Simulation summary

With r2SCAN, we obtain for Sr₂LuAsO₆ (space group C2/m) (cell parameters taken from Sr₂LuSbO₆) a ⟨dNN⟩ of 2.087 angstrom and a mean bond length between the As site and its 6 nearest neighbours of 1.886 angstrom. Calculations on Ca2Sc3S6 (space group C2/m) with PBEsol yield an average volume per atom of 20.7 Å3/atom. Calculations on PdGaSn (space group P4mm) (at 4 gigapascals) with r2SCAN yield a density of electronic states g(E) within roughly 0.2 eV on either side of the Fermi level of 0.428 states/eV per atom. With SOGGA, we obtain for CdSbSe₂Cl (space group C2/m) a CBM effective mass of 0.25 m₀.